{"compound": "L12 Fe3Ni", "system": "(111)-oriented surface, 4.0 Å slab", "method": "GGA-PBEsol", "work function [eV]": 5.0}
{"compound": "Pt2In3", "space_group": "P-3m1, trigonal", "system": "(10-10)-oriented surface, 7.9 Å slab", "method": "GGA-PBEsol", "work function [eV]": 4.5}
{"compound": "TiNb", "space_group": "P4/mmm, tetragonal", "system": "(110)-oriented surface, 14.5 Å slab", "method": "HSE06", "work function [eV]": 4.7}
{"compound": "PtAg8", "space_group": "I4/mmm, tetragonal", "system": "(001)-oriented surface, 4.0 Å slab", "method": "r²SCAN+SOC", "remark": "doubtful", "work function [eV]": 4.6}
{"compound": "MgZrAg", "space_group": "P4/nmm, tetragonal", "system": "(101)-oriented surface, 12.6 Å slab", "method": "LDA", "work function [eV]": 3.6}
{"compound": "Ag7In6", "space_group": "R-3m, rhombohedral", "system": "(10-11)-oriented surface, 9.6 Å slab", "method": "HSE06", "work function [eV]": 4.2}
{"compound": "Cd4SnSe5", "space_group": "I4/mmm", "system": "(100) surface, 6.0 Å film", "method": "EV93", "work function [eV]": 4.0}
{"compound": "CaLaCuGa", "system": "(110) surface slab, ca. 10 Å thick, outermost calcium exchanged for barium", "method": "r²SCAN", "work function [eV]": 2.3}
{"compound": "Ba2ScO4", "space_group": "I4/mmm, tetragonal", "system": "(001)-oriented surface, 13.2 Å slab", "method": "LDA", "work function [eV]": 4.5}
{"compound": "ScPd2Cu", "space_group": "I4/mmm, tetragonal", "system": "(100)-oriented surface, 6.0 Å slab", "method": "BEEF-vdW", "work function [eV]": 4.2}
{"compound": "V4ZnC2S", "space_group": "P-6m2, hexagonal", "system": "(11-20)-oriented surface, 6.0 Å slab", "method": "N12", "work function [eV]": 3.8}
{"compound": "ThSb", "space_group": "Pm-3m, cubic", "system": "(110)-oriented surface, 16.2 Å slab", "method": "GGA-PBEsol", "work function [eV]": 3.6}
{"compound": "Sr2AuBi", "system": "(110) surface slab, ca. 8 Å thick, outermost bismuth exchanged for antimony", "method": "GGA-PBEsol", "remark": "doubtful", "work function [eV]": 3.1}
{"compound": "NbMoN", "space_group": "P4/nmm, tetragonal", "system": "(101)-oriented surface, 11.4 Å slab", "method": "HSE06", "work function [eV]": 4.3}
{"compound": "NbMo2SSe5", "space_group": "Cm", "system": "sheet, 1 layer", "method": "r²SCAN+rVV10", "work function [eV]": 5.6}
{"compound": "TaW2Mo", "space_group": "F-43m, cubic", "system": "(110)-oriented surface, 6.7 Å slab", "method": "GGA-PBEsol", "work function [eV]": 4.8}
{"compound": "NbPt3", "system": "(100) surface slab, ca. 9 Å thick, outermost platinum exchanged for gold", "method": "GGA-PBEsol", "work function [eV]": 5.1}
{"compound": "Pt4AgCu5", "space_group": "P4/mmm, tetragonal", "system": "(101)-oriented surface, 5.4 Å slab", "method": "GGA-PBEsol", "work function [eV]": 5.0}
{"compound": "L21 ScPt2In", "system": "(110)-oriented surface, 6.9 Å slab", "method": "HSE06", "work function [eV]": 4.3}
{"compound": "NiTa2S6", "system": "2D slab", "method": "r²SCAN", "work function [eV]": 5.6}
{"compound": "Co2Pt", "space_group": "I4/mmm, tetragonal", "system": "(110)-oriented surface, 7.4 Å slab", "method": "GGA-PBEsol", "work function [eV]": 5.2}
{"compound": "Sc4ZrAg5", "space_group": "P4/mmm", "system": "(110) surface, 9.5 Å film", "method": "GGA-PBEsol", "work function [eV]": 3.7}
{"compound": "Cr2As", "space_group": "P4/nmm, tetragonal", "system": "(100)-oriented surface, 8.7 Å slab", "method": "LDA", "remark": "doubtful", "work function [eV]": 4.6}
{"compound": "MgNb2Ir2", "space_group": "P4/mbm, tetragonal", "system": "(100)-oriented surface, 7.6 Å slab", "method": "r²SCAN+SOC", "work function [eV]": 4.2}
{"compound": "Ag4Al5", "space_group": "P-1, triclinic", "system": "(010)-oriented surface, 8.5 Å slab", "method": "r²SCAN", "work function [eV]": 4.2}
{"compound": "FePt2Ni", "space_group": "I-4m2, tetragonal", "system": "(100)-oriented surface, 9.3 Å slab", "method": "HISS", "work function [eV]": 4.8}
{"compound": "BaRu2As2", "system": "(101) surface slab, ≈8-Å-thick layer, indices in the ordered crystal's lattice basis", "method": "r²SCAN", "work function [eV]": 4.2}
{"compound": "Ta3WMo2", "space_group": "P4/mmm, tetragonal", "system": "(110)-oriented surface, 9.0 Å slab", "method": "optB88-vdW", "work function [eV]": 4.4}
{"compound": "Sc5Ag4Zn", "space_group": "P4/mmm, tetragonal", "system": "(101)-oriented surface, 13.2 Å slab", "method": "GGA-PBEsol", "work function [eV]": 3.6}
{"compound": "hexagonal ScRuSi", "system": "(10-10)-oriented surface, 11.9 Å slab", "method": "r²SCAN", "work function [eV]": 4.0}
{"compound": "ScFe4As2", "space_group": "P42/mnm", "system": "(100) surface, 10.4 Å film", "method": "MGGAC", "remark": "doubtful", "work function [eV]": 4.9}
{"compound": "Sr2Ag", "space_group": "I4/mcm, tetragonal", "system": "(101)-oriented surface, 13.2 Å slab", "method": "HSE06", "work function [eV]": 2.6}